Calculated properties

hafnium palladium copper silicide HfPdCuSi2 (I-4m2)
functional: r2SCAN+D3(BJ)-ATM+SOC
D(E) averaged from about 0.2 eV below to about 0.2 eV above E_F: 0.253 states/eV per atom

magnesium platinum palladium germanide Mg4PtPdGe2 (P-6m2)
functional: LDA
D(E) averaged from about 0.2 eV below to about 0.2 eV above E_F: 0.246 states/eV per atom

Hf2CSb (R-3m), (11-20) surface plane, film thickness 6.8 Å
functional: SOGGA
D(E) averaged from about 0.2 eV below to about 0.2 eV above E_F: 0.502 states/eV per atom

Ru5Rh intermetallic (Cm), (010) surface plane, film thickness 5.4 Å
functional: r2SCAN
D(E) averaged from about 0.2 eV below to about 0.2 eV above E_F: 1.443 states/eV per atom

cerium osmium silicide CeOsSi3 (I4mm), (100) surface plane, film thickness 8.3 Å
functional: PBEsol
D(E) averaged from about 0.2 eV below to about 0.2 eV above E_F: 1.224 states/eV per atom

Cu5Sn intermetallic (Cmmm)
functional: r2SCAN+SOC
D(E) averaged from about 0.2 eV below to about 0.2 eV above E_F: 0.279 states/eV per atom

MoPt (P4/mmm), (101) surface, 11.3 Å film
functional: LDA
D(E) averaged from about 0.2 eV below to about 0.2 eV above E_F: 1.072 states/eV per atom

Ca6GaAl (I4/mmm)
functional: HISS
D(E) averaged from about 0.2 eV below to about 0.2 eV above E_F: 0.545 states/eV per atom

Au2Ag3 intermetallic (Fdd2), (010) surface plane, film thickness 10.5 Å
functional: MS-PBEl
remark: doubtful: a label or description may not fit the structure that was computed
D(E) averaged from about 0.2 eV below to about 0.2 eV above E_F: 0.298 states/eV per atom

Mg4NiAu2 (R-3m)
functional: vdW-DF-cx
D(E) averaged from about 0.2 eV below to about 0.2 eV above E_F: 0.366 states/eV per atom

CaSn2 intermetallic (R-3m), (11-20) surface plane, film thickness 6.6 Å
functional: PBEsol
D(E) averaged from about 0.2 eV below to about 0.2 eV above E_F: 0.853 states/eV per atom

Y5AuCu4 intermetallic (P4/mmm), (101) surface plane, film thickness 10.2 Å
functional: HSEsol
D(E) averaged from about 0.2 eV below to about 0.2 eV above E_F: 0.467 states/eV per atom

La2Sc3 intermetallic (R-3m)
functional: PBEsol
D(E) averaged from about 0.2 eV below to about 0.2 eV above E_F: 1.204 states/eV per atom
arithmetic mean of the Voigt and Reuss shear moduli: 27.57 GPa
polycrystalline Young's modulus (Hill): 67.78 GPa
second-order elastic constant C11: 88.38 GPa
second-order elastic constant C12: 21.75 GPa
second-order elastic constant C13: 18.03 GPa

La2Pd4P3 (I-4m2), (100) surface, 4.2 Å film
functional: r2SCAN
D(E) averaged from about 0.2 eV below to about 0.2 eV above E_F: 0.630 states/eV per atom

Fe5Ni intermetallic (C2/m), (010) surface plane, film thickness 3.6 Å
functional: PBEsol+SOC
remark: not the ground state
D(E) averaged from about 0.2 eV below to about 0.2 eV above E_F: 1.088 states/eV per atom
maximum local spin moment: 2.791 Bohr magnetons
magnitude of the largest atomic orbital magnetic moment: 0.069 Bohr magnetons

magnesium rhodium silicide Mg2RhSi (P63/mmc), (10-10) surface plane, film thickness 3.6 Å
functional: PBEsol
remark: doubtful
D(E) averaged from about 0.2 eV below to about 0.2 eV above E_F: 0.377 states/eV per atom

Ta5Fe intermetallic (P4/mmm)
functional: AM05
D(E) averaged from about 0.2 eV below to about 0.2 eV above E_F: 0.848 states/eV per atom
spin polarization around the Fermi energy: 5.91 %
maximum local spin moment: 0.810 Bohr magnetons

Sc3Ag2Ga4 (C2/m)
functional: HSE06
D(E) averaged from about 0.2 eV below to about 0.2 eV above E_F: 0.424 states/eV per atom

MgTaRh2 intermetallic (I4/mmm)
functional: rev-vdW-DF2
D(E) averaged from about 0.2 eV below to about 0.2 eV above E_F: 0.381 states/eV per atom
⟨v_F⟩: 5.206 10⁵ m/s

L10 VPt, (101) surface plane, film thickness 19.8 Å
functional: HSE06
D(E) averaged from about 0.2 eV below to about 0.2 eV above E_F: 0.602 states/eV per atom

Au4CuGa intermetallic (Cmmm), (100) surface plane, film thickness 8.3 Å
functional: PBEsol
D(E) averaged from about 0.2 eV below to about 0.2 eV above E_F: 0.289 states/eV per atom

Mo2C (dimolybdenum carbide) (Pbcn), (110) surface plane, film thickness 11.1 Å
functional: PBEsol
D(E) averaged from about 0.2 eV below to about 0.2 eV above E_F: 0.602 states/eV per atom

BaPtZnIn intermetallic (R3m), (11-20) surface plane, film thickness 9.0 Å
functional: r2SCAN
remark: doubtful
D(E) averaged from about 0.2 eV below to about 0.2 eV above E_F: 0.581 states/eV per atom

CoCuAl2 intermetallic (Fm-3m), (110) surface plane, film thickness 4.1 Å
functional: MVS
D(E) averaged from about 0.2 eV below to about 0.2 eV above E_F: 0.789 states/eV per atom